At the HSE06+D3 level, ordered In0.5Al0.5P (I-42d) shows a calculated band gap of 2.29 eV. When In0.5Al0.5P (alloy, F-43m) is measured, the smallest direct gap is 2.61 eV (film, 6e+17 carriers per cm³, p-type cladding layer in laser structure, photoreflectance). According to DFT (r2SCAN), CsO12V3Zr2 (P213) has a calculated band gap of 3.46 eV. According to HSE06+D3, BaIn2SiSe2S4 (P1) has a calculated band gap of 3.02 eV. According to hybrid DFT (HSE06), Cs2H6KY (P21) has a calculated band gap of 3.55 eV.